crystal  space group  system  method  result
Ta  Im-3m  Re solute substituting for Ta at the edge dislocation with Burgers vector 1/2⟨111⟩, Burgers vector 1/2⟨111⟩, line along ⟨112⟩, glide plane (110), one defect per 8.0 Å of line  PBEsol  shortest interatomic distance to Re at the core 2.65 Å; q_Löwdin(Re) at the dislocation core 0.19 e; distance of the lowest-energy site from the dislocation core centre 3.1 Å; Voronoi excess volume of its most favourable core site before segregation -3.8 %
Si  Fd-3m  Re_Si at the 90° Shockley partial, Burgers vector 1/6⟨112⟩, line along ⟨110⟩, glide plane (111), core structure: glide set, with the single-period reconstruction, one defect per 15.4 Å of line  r2SCAN  nearest-neighbour distance of Re in the bulk, charge state -1 2.34 Å; Lowdin charge of Re, bulk defect in charge state -1 0.06 e